Simulation summary

Compound, Space group, Case, experiment, Method, Surface energy σ [J/m2]
Ag, Fm-3m, "(111) surface, 21.1 Å film", Ag (Fm-3m): mean surface energy = 1.14 J/m², r2SCAN+SOC, 1.0